Formula  Symmetry  Theory  Average Na Bader charge [e]  Average Ce Bader charge [e]  Average Ac Bader charge [e]  Average S Bader charge [e]
Ac$_{3}$CeNa$_{4}$S$_{8}$  No. 166  r²SCAN+rVV10  0.87  1.89  2.04  -1.44